B-Ta2O5 (C2/c), Sb on Ta's site; HSE06; d_min(Sb–O), q = -2 1.97 Å; distance of the Sb atom from the lattice site, charge -2 0.15 Å
rhombohedral lithium metaniobate (R3c, No. 161), Sb incorporated on the Nb sublattice (Sb_Nb); DD-RSH-CAM (remark: this charge state isn't settled); d_min(Sb–O), q = -2 2.03 Å; distance of the Sb atom from the lattice site, charge -2 0.06 Å
ceria (CeO2) (Fm-3m), Sb on Ce's site; HSE06 (remark: this charge state isn't settled); d_min(Sb–O), q = +1 1.95 Å; distance of the Sb atom from the lattice site, charge +1 0.19 Å; d_min(Sb–O), q = -1 2.07 Å; distance of the Sb atom from the lattice site, charge -1 0.26 Å
alpha-aluminum(III) oxide (R-3c, No. 167), Sb incorporated on the Al sublattice (Sb_Al); DD-RSH-CAM; d_min(Sb–O), q = -2 2.07 Å; distance of the Sb atom from the lattice site, charge -2 0.78 Å; d_min(Sb–O), q = -4 2.05 Å; distance of the Sb atom from the lattice site, charge -4 0.99 Å
bixbyite scandium sesquioxide, Sb incorporated on the Sc sublattice (Sb_Sc), on the 8a site with 6 O neighbours at a mean 2.12 Å; HSE06; d_min(Sb–O), q = +2 1.99 Å; distance of the Sb atom from the lattice site, charge +2 0.00 Å; d_min(Sb–O), q = 0 2.13 Å; distance of the Sb atom from the lattice site, charge 0 0.15 Å
cuprite (red copper oxide), Sb incorporated on the Cu sublattice (Sb_Cu); r2SCAN; d_min(Sb–O), q = +2 2.17 Å; distance of the Sb atom from the lattice site, charge +2 0.01 Å; d_min(Sb–O), q = +1 2.19 Å; distance of the Sb atom from the lattice site, charge +1 0.01 Å; d_min(Sb–O), q = 0 2.23 Å; distance of the Sb atom from the lattice site, charge 0 0.00 Å
Aurivillius-phase strontium bismuth tantalum oxide (Cmc2_1, No. 36), Sb incorporated on the Ta sublattice (Sb_Ta); DD-RSH-CAM (remark: this charge state isn't settled); d_min(Sb–O), q = +2 1.87 Å; distance of the Sb atom from the lattice site, charge +2 0.27 Å; d_min(Sb–O), q = 0 1.91 Å; distance of the Sb atom from the lattice site, charge 0 0.05 Å; d_min(Sb–O), q = -2 2.00 Å; distance of the Sb atom from the lattice site, charge -2 0.18 Å
zircon-type hafnium(IV) silicate, Sb incorporated on the Hf sublattice (Sb_Hf); r2SCAN; d_min(Sb–O), q = +1 2.05 Å; distance of the Sb atom from the lattice site, charge +1 0.00 Å; d_min(Sb–O), q = 0 2.15 Å; distance of the Sb atom from the lattice site, charge 0 0.00 Å
monoclinic tungstia (P2_1/c, No. 14), Sb incorporated on the W sublattice (Sb_W); r2SCAN (remark: this charge state isn't settled); d_min(Sb–O), q = +2 1.88 Å; distance of the Sb atom from the lattice site, charge +2 0.55 Å; d_min(Sb–O), q = 0 1.93 Å; distance of the Sb atom from the lattice site, charge 0 0.26 Å; d_min(Sb–O), q = -1 1.91 Å; distance of the Sb atom from the lattice site, charge -1 0.09 Å
rutile tin(IV) oxide, Sb incorporated on the Sn sublattice (Sb_Sn); HSE06; d_min(Sb–O), q = +1 1.99 Å; distance of the Sb atom from the lattice site, charge +1 0.00 Å
rhombohedral yttrium oxide fluoride, Sb incorporated on the Y sublattice (Sb_Y); DD-RSH-CAM; d_min(Sb–O), q = +2 1.89 Å; distance of the Sb atom from the lattice site, charge +2 0.26 Å; d_min(Sb–O), q = 0 1.98 Å; distance of the Sb atom from the lattice site, charge 0 0.24 Å
B-diniobium pentoxide, Sb incorporated on the Nb sublattice (Sb_Nb); r2SCAN (remark: this charge state isn't settled); d_min(Sb–O), q = +2 1.89 Å; distance of the Sb atom from the lattice site, charge +2 0.16 Å; d_min(Sb–O), q = +1 1.94 Å; distance of the Sb atom from the lattice site, charge +1 0.22 Å; d_min(Sb–O), q = -2 2.00 Å; distance of the Sb atom from the lattice site, charge -2 0.07 Å
tetragonal barium metatitanate, Sb incorporated on the Ti sublattice (Sb_Ti); DD-RSH-CAM (remark: the perfect host is probably unstable at 0 K); d_min(Sb–O), q = +1 1.96 Å; distance of the Sb atom from the lattice site, charge +1 0.15 Å; d_min(Sb–O), q = 0 1.96 Å; distance of the Sb atom from the lattice site, charge 0 0.14 Å; d_min(Sb–O), q = -1 1.98 Å; distance of the Sb atom from the lattice site, charge -1 0.03 Å
YAG (yttrium aluminium garnet), Sb incorporated on the Y sublattice (Sb_Y); r2SCAN; d_min(Sb–O), q = +2 2.10 Å; distance of the Sb atom from the lattice site, charge +2 0.01 Å; d_min(Sb–O), q = +1 2.22 Å; distance of the Sb atom from the lattice site, charge +1 0.00 Å
rhombohedral IGZO (R3m, No. 160), Sb incorporated on the Ga sublattice (Sb_Ga); r2SCAN (remark: this charge state isn't settled); d_min(Sb–O), q = +1 2.00 Å; distance of the Sb atom from the lattice site, charge +1 0.02 Å; d_min(Sb–O), q = 0 2.09 Å; distance of the Sb atom from the lattice site, charge 0 0.05 Å